First-principles data

Compound & System & Functional & Remark & Result \\
\hline
niobium-doped 2H-WSe2 (P63/mmc) at a doping level of 6.7×10²⁰ atoms/cm³ (4.17% W-site substitution) & bulk layered material, ordered neutral dopants, lattice constants fixed at pristine r2SCAN+rVV10 values, SOC neglected & r2SCAN on r2SCAN+rVV10 geometries & not checked against measurements; the sampled k-points may miss some valleys & energy difference between the valence band edge and the Fermi level (Ev − EF) 0.265 eV; Fermi level position below the conduction band minimum 1.365 eV \\
F-43m SiGe containing 3.7×10²⁰ cm⁻³ of B_Si defects (1.56% of Si sites) & chemically ordered alloy, periodic neutral impurities, r2SCAN lattice of the undoped host, spin-orbit coupling neglected & LAK on r2SCAN geometries & not checked against measurements & Fermi level penetration into the valence band (rigid bands of the pure host, same hole density) 0.187 eV; N(EF) of the undoped host with rigid bands at the same hole concentration 3.1e+21 per eV per cm³ \\
heavily boron-doped 3C-SiC (F-43m, doping concentration 1.5×10²¹ cm⁻³, 3.12% Si-site substitution) & neutral dopants arranged periodically, fixed undoped r2SCAN cell, without spin-orbit interaction & r²SCAN & not checked against measurements & Fermi level penetration into the valence band (rigid bands of the pure host, same hole density) 0.159 eV; N(EF) of the undoped host with rigid bands at the same hole concentration 1.3e+22 per eV per cm³ \\
F-43m SiGe containing 2.2×10²⁰ cm⁻³ of Al_Ge defects (0.926% of Ge sites) & chemically ordered alloy, periodic neutral impurities, r2SCAN lattice of the undoped host, spin-orbit coupling neglected & TASK on r2SCAN geometries & not checked against measurements & εv − εF for the undoped host with a jellium background at matched hole concentration 0.153 eV \\
arsenic-doped 2H-MoS2 (P63/mmc) at a doping level of 3.7×10²⁰ atoms/cm³ (1% S-site substitution) & bulk layered material, ordered neutral dopants, lattice constants fixed at pristine r2SCAN+rVV10 values, SOC neglected & LAK on r2SCAN+rVV10 geometries & not checked against measurements & energy difference between the valence band edge and the Fermi level (Ev − EF) 0.227 eV; Fermi level position below the conduction band minimum 1.277 eV \\
P-4m2 phase of Si3Ge with boron substituted for 3.12% of its germanium atoms (3.8×10²⁰ dopants per cm³) & chemically ordered alloy, periodic neutral impurities, r2SCAN lattice of the undoped host, spin-orbit coupling neglected & r²SCAN & not checked against measurements & Fermi level penetration into the valence band (rigid bands of the pure host, same hole density) 0.187 eV; N(EF) of the undoped host with rigid bands at the same hole concentration 3.4e+21 per eV per cm³ \\
tantalum-doped 2H-MoSe2 (P63/mmc) at a doping level of 6.7×10²⁰ atoms/cm³ (4.17% Mo-site substitution) & bulk layered material, ordered neutral dopants, lattice constants fixed at pristine r2SCAN+rVV10 values, SOC neglected & LAK on r2SCAN+rVV10 geometries & not checked against measurements; the sampled k-points may miss some valleys & energy difference between the valence band edge and the Fermi level (Ev − EF) 0.247 eV; Fermi level position below the conduction band minimum 1.277 eV \\
GaN (P63mc) with Be on 1.39% of the Ga sites (6.1×10²⁰ cm⁻³) & periodic array of neutral dopants, at the undoped r2SCAN lattice, no spin-orbit coupling & r²SCAN & not checked against measurements & energy difference between the valence band edge and the Fermi level (Ev − EF) 0.093 eV; Fermi level position below the conduction band minimum 2.409 eV \\
F-43m InP containing 6.1×10²⁰ cm⁻³ of C_P defects (3.12% of P sites) & periodically arranged neutral impurities, cell dimensions from r2SCAN+rVV10 for the undoped crystal, no spin-orbit interaction & LAK on r2SCAN geometries & not checked against measurements & εv − εF for the undoped host with a jellium background at matched hole concentration 0.165 eV \\
InAs:Cd (F-43m, [Cd] = 1.1×10²¹ cm⁻³, 6.25% of the In sublattice) & periodically arranged neutral impurities, cell dimensions from r2SCAN+rVV10 for the undoped crystal, no spin-orbit interaction & LAK on r2SCAN geometries & not checked against measurements & εv − εF for the undoped host with a jellium background at matched hole concentration 0.271 eV \\
GaN (P63mc) with Zn on 2.78% of the Ga sites (1.2×10²¹ cm⁻³) & periodic array of neutral dopants, at the undoped r2SCAN lattice, no spin-orbit coupling & TASK on r2SCAN geometries & not checked against measurements & εv − εF for the undoped host with a jellium background at matched hole concentration 0.163 eV \\
Nb-substituted 2H-MoS2 (P63/mmc, 12.5% of the Mo sublattice, 2.3×10²¹ dopants/cm³) & bulk layered material, ordered neutral dopants, lattice constants fixed at pristine r2SCAN+rVV10 values, SOC neglected & r2SCAN on r2SCAN+rVV10 geometries & not checked against measurements & Fermi level penetration into the valence band (rigid bands of the pure host, same hole density) 0.709 eV; N(EF) of the undoped host with rigid bands at the same hole concentration 8.5e+21 per eV per cm³ \\